First-principles data

monoclinic barium gallium bromide Ba4GaBr3 in No. 13 | r2SCAN+rVV10 | formation energy -1.6 eV per atom
trigonal lead niobium vanadium oxide PbNbVO6 in No. 143 | r²SCAN | computed minimum direct band gap with spin-orbit coupling 2.24 eV
MgSnF4 in Cmc21 | r²SCAN | G 27.1 GPa | Young's modulus 67.5 GPa | Poisson's ratio σ 0.24 | density ρ 4.35 g/cm3 | hydrostatic bulk modulus 42.5 GPa | elastic anisotropy (universal index) 0.32
cubic intermetallic CrRhGa2 in No. 225 | r2SCAN + spin-orbit coupling | spin-only saturation magnetization μ₀M_s 0.71 T
tetragonal calcium iron nickel phosphide CaFeNiP2 in No. 119 | r²SCAN | nearest-neighbour Fe–P distance 2.25 Å | nearest-neighbour Ni–P distance 2.25 Å | nearest-neighbour Ca–P distance 3.04 Å
trigonal intermetallic AgGa4Al7 in No. 164 | r²SCAN | reflectivity (450 nm) 90 % | reflectivity (550 nm) 90 % | reflectivity (633 nm) 91 % | reflectivity (650 nm) 91 %
rhombohedral intermetallic ZrPd4Al3 in No. 166 | r²SCAN | Drude plasma frequency 5.24 eV | root-mean-square Fermi velocity 5.56 ×10⁵ m/s | ρ_0λ product 10.6 ×10⁻¹⁶ Ω m² | smallest principal plasma frequency 4.97 eV | maximum Drude plasma frequency 5.36 eV | ρλ product along the best axis 10.4 ×10⁻¹⁶ Ω m²
cubic Li6O(AsO4)I in No. 216 | r²SCAN | computed minimum direct band gap with spin-orbit coupling 4.33 eV